First-principles data

InGaZnO₄ in a low-density amorphous state at 4.75 g/cm³, O atom (bonded to 1 In, 1 Ga and 1 Zn; 2.87 Å from the defect) at an O vacancy holding one H (charge +1; as H on metal; the missing O was bonded to 1 In and 2 Ga; nearest metals In at 2.0 Å, Ga at 2.7 Å, Ga at 2.9 Å, Zn at 3.2 Å and Zn at 3.3 Å) by DFT (r2SCAN) (remark: not checked against measurements; a learned potential made the glass; includes a lasting rearrangement of the glass; without the cell's charged background, about 0.2 eV higher per unit of positive charge; with the core hole its sign may differ) -> initial-state ΔBE(O 1s) vs. the O mean in the defect-free film 0.38 eV, defect-induced initial-state shift in the O 1s binding energy of the same atom -0.04 eV